Computed values

We ran r2SCAN on Zr<sub>3</sub>GeO<sub>8</sub>(001) surface (space group I-42m, tetragonal) (remark: with the H2O split) and found that its ΔE<sub>ads</sub> of H<sub>2</sub>O is -1.29 eV.

We ran HSE06 on manganese aluminum oxide (Mn<sub>3</sub>Al<sub>3</sub>O<sub>8</sub>) (space group C2/m, monoclinic) and found that its largest atom-resolved magnetic moment is 3.99 μ_B, its magnetisation μ<sub>0M</sub> is 0.00 T and its ferromagnetic stabilization energy relative to the lowest competing magnetic order is -33 meV per magnetic atom.

We ran r2SCAN on barium lanthanum germanide (Ba<sub>3</sub>La<sub>4</sub>Ge<sub>13</sub>) (space group Cmcm, orthorhombic) and found that its formation energy from the elements is -0.68 eV/atom.

When Ta2Te2O11 (space group P-1) is calculated with r2SCAN, the magnetization M is 0.00 Bohr magnetons per atom.

We ran r2SCANh on LiCu<sub>15</sub>B<sub>16</sub>OSe<sub>31</sub> (space group P1, triclinic) and found that its cell volume per atom is 16.7 A^3/atom.

We ran r2SCAN+rVV10 on potassium magnesium telluride (K<sub>2</sub>MgTe<sub>2</sub>) (space group Ibam, orthorhombic) and found that its bulk modulus K is 19 GPa.

We ran r2SCAN on DySbO<sub>3</sub> (space group Pnma, orthorhombic) and found that its cell volume per atom is 14.7 A^3/atom.

We ran r2SCAN+U on MgNiIr5CdB2 (space group Cmmm) and found that its magnetization M is 0.00 Bohr magnetons per atom.